Simulation summary

[hybrid DFT (HSE06)] SrLaTi2O6 in Pmn21, orthorhombic, H_O center (site 3 of 4), 1 in 24 (remark: doubtful: it includes the strain energy of another functional's geometry): substitution energy = 5.44 eV
[SevenNet-l3i5 (machine-learned potential)] famatinite Cu3SbS4, Bi_Sb center, 1 in 4: substitution energy = 0.17 eV
[optB88-vdW] Sc3MnAl3Si2 in P31m, Sb substituting for Si, 1 in 6 (remark: not the ground state; doubtful: it includes the strain energy of another functional's geometry): substitution energy = 0.55 eV
[hybrid DFT (HSE06)] In2PbBr6 in R3, rhombohedral, Hg_In center (site 1 of 2), 1 in 8: substitution energy = 2.56 eV